Sc3Ti13C14 in Pm-3m
functional: r2SCAN
bulk modulus: 216 GPa

TlCd7P16 in #1
functional: r2SCANh
net magnetic moment: 0.00 μB/atom

La11AgNb4O28 in P1
functional: r2SCAN
calculated band gap with spin-orbit coupling: 1.34 eV

Co4Ge5 in #116
functional: r2SCAN
volume: 13.7 Å³/atom

CaTiTeO6 in P312
functional: r2SCAN+rVV10
calculated band gap: 3.08 eV

Sn2IrLi5 in #115
functional: r2SCAN
net magnetic moment: 0.00 μB/atom

Mo3Al2N6 in #182
functional: HSE06
calculated band gap: 1.06 eV

SiC in P-6m2
functional: HSE06
calculated band gap: 1.35 eV
lab value: SiC (phase not stated): band gap 2.86 eV (indirect)

TaHfAlO6 in #60
functional: r2SCAN
bulk modulus: 247 GPa

Ga4PtCsSi2 in #123
functional: r2SCAN
shear modulus: 22 GPa
Young's modulus: 56 GPa

GaCuSiTe4 in #82, (100)-oriented surface, slab: large
functional: the study of adsorption in HSE06 (starting from r2SCAN+rVV10's structures)
adsorption energy of CO by HSE06: -0.57 eV

MgCs2Br2Cl2 in #139
functional: TDDFT on the F centre (PBE0, in an embedded cluster)
mean energy of the F centre's absorption band by TDDFT: 2.82 eV
photon energy of the lowest part of the F centre's band by TDDFT: 2.24 eV
splitting of the F centre's band by TDDFT: 0.89 eV